First-principles data

monoclinic Fe$_5$Co$_2$ (C2/m) was studied in DFT-r2SCAN, where its d ln M/d ln V equals 0.44 and its B equals 194 GPa.
rhombohedral Sc$_2$Ru$_3$Ga (R$\bar{3}$m) was studied in DFT-r2SCAN, where its d ln M/d ln V equals 2.08 and its B equals 165 GPa.